First-principles data

Calculations on an Ir$_{i}$ center in zinc-blende gallium arsenide in F$\bar{4}$3m (charge -1, atom: As with 3 Ga at 2.43 Å, 2.2 Å from the defect) with r2SCAN ΔSCF (remark: such values missed their lab check; one k-point can split like atoms by about 0.3 eV) yield an As 3d BE shift vs. pristine crystal of -0.77 eV, an initial-state contribution to the As 3d core-level shift relative to the perfect crystal of -0.76 eV and a core-hole screening component of the arsenic 3d XPS chemical shift vs. the defect-free crystal of -0.01 eV.